NiCoZrHf (Amm2) was studied in DFT (PBEsol) (remark: without LO-TO splitting), where its highest zone-center phonon equals 224 cm-1.

Ta2Nb2Ru (I4/mmm) was studied in DFT (PBEsol) (remark: without LO-TO splitting), where its highest zone-center phonon equals 255 cm-1.

Within r2SCAN meta-GGA, NiFe₅Hf₆ (Immm) (remark: without LO-TO splitting) is found to have a highest zone-center phonon of 240 cm-1.

BiTeSe₄ (P1̄) was studied in r2SCAN+D3(BJ) (remark: without LO-TO splitting), where its highest zone-center phonon equals 217 cm-1.